According to LDA, Fe2CoPdNi4 in P4/mmm, no. 123 (remark: without LO-TO splitting) has a top zone-centre optical mode of 282 1/cm.
According to MACE-MPA-0 (machine-learned potential), HfPdCoGa in F-43m (remark: without LO-TO splitting) has a top zone-centre optical mode of 168 1/cm.
At the GGA-PBEsol level, Rb2CdSnTe4 in I-42m, no. 121 (remark: without LO-TO splitting) shows a top zone-centre optical mode of 187 1/cm.
According to MACE-MPA-0 (machine-learned potential), Sc6ZrNb in Pmm2 (remark: without LO-TO splitting) has a top zone-centre optical mode of 206 1/cm.
According to SevenNet-0 (machine-learned potential), Ta2Ru4CuNi in P4/mmm (remark: without LO-TO splitting) has a top zone-centre optical mode of 220 1/cm.
According to GGA-PBEsol, Zr6FeGa5 in Immm (remark: without LO-TO splitting) has a top zone-centre optical mode of 236 1/cm.
According to MACE-MPA-0 (machine-learned potential), Cd3Zn2SSe4 in R3m (remark: without LO-TO splitting) has a top zone-centre optical mode of 266 1/cm.
At the MACE-MPA-0 (machine-learned potential) level, Co2Al2Cu in R3m, no. 160 (remark: without LO-TO splitting) shows a top zone-centre optical mode of 294 1/cm.
At the GGA-PBEsol level, La2AsBi in P4/mmm (remark: without LO-TO splitting) shows a top zone-centre optical mode of 148 1/cm.
According to PET-OMat-S (machine-learned potential), Ge2Se5 in C2/m (remark: without LO-TO splitting) has a top zone-centre optical mode of 253 1/cm.
According to PET-OMat-S (machine-learned potential), Ta7Ni6 in R-3m, no. 166 (remark: without LO-TO splitting) has a top zone-centre optical mode of 336 1/cm.
According to PET-OMat-S (machine-learned potential), TiCoNiZn in F-43m, no. 216 (remark: without LO-TO splitting) has a top zone-centre optical mode of 254 1/cm.
According to MACE-MPA-0 (machine-learned potential), Rb2KIn3Sb2 in R-3m, no. 166 (remark: without LO-TO splitting) has a top zone-centre optical mode of 142 1/cm.
According to GGA-PBEsol, V2MoZrN4 in P-6m2 (remark: without LO-TO splitting) has a top zone-centre optical mode of 608 1/cm.
According to HSE06, In2BiS in P4/mmm, no. 123 (remark: without LO-TO splitting) has a top zone-centre optical mode of 156 1/cm.
According to PET-OMat-S (machine-learned potential), La3Ru2Ga3 in C2/m, no. 12 (remark: without LO-TO splitting) has a top zone-centre optical mode of 246 1/cm.